Computed values

Within r2SCAN+rVV10, a surface N atom (bonded to 5 Ti, and to B of the adsorbate; level with the adsorbate-free surface's top heavy atom) beside the adsorbed product of the step BCl3 → BCl2* + Cl* on bare (100) face of TiN (0.86 nm⁻² coverage) (remark: the product may have lower forms) is found to have a smallest bond length d(N–Ti) of 2.12 Å, a longest N-Ti bond distance of 2.24 Å and a nitrogen–boron bond distance to the adsorbate of 1.47 Å.